When orthorhombic N4 Zr3 [Cmcm] is calculated with r2SCAN, the enthalpy of formation is -1.8 eV per atom.
We ran r2SCAN on orthorhombic Cs2 P2 Si1 [Ibam] and found that its enthalpy of formation is -0.6 eV per atom.
We ran r2SCAN on orthorhombic Ba3 Ir1 O5 [Pnma] and found that its enthalpy of formation is -2.2 eV per atom.
We ran r2SCAN on orthorhombic Ca1 N2 Ti1 [Pmmn] and found that its enthalpy of formation is -1.6 eV per atom.
We ran r2SCAN on cubic K1 Pt1 Tl1 [F4̄3m] and found that its enthalpy of formation is 0.0 eV per atom.
We ran r2SCANh on orthorhombic Cs1 In1 O4 Si1 [C222₁] and found that its enthalpy of formation is -2.3 eV per atom.
When tetragonal Fe2 Mn1 V4 [I4/mmm] is calculated with r2SCAN, the enthalpy of formation is -0.1 eV per atom.
We ran r2SCAN on orthorhombic ordered Hf₀.₅Ti₀.₅Mn₂ [Cmc2₁] and found that its enthalpy of formation is -0.1 eV per atom.
When tetragonal N2 Ti1 Zn1 [I4̄2d] is calculated with r2SCAN, the enthalpy of formation is -1.1 eV per atom.
When cubic Co7 Ni1 [Fm3̄m] is calculated with r2SCAN, the enthalpy of formation is 0.0 eV per atom.
When triclinic Ag2 Ba2 Te5 W1 [P1̄] is calculated with r2SCAN, the enthalpy of formation is -0.9 eV per atom.
We ran r2SCAN+rVV10 on monoclinic Ir1 Pd1 S5 Zn2 [P2₁] and found that its enthalpy of formation is -0.6 eV per atom.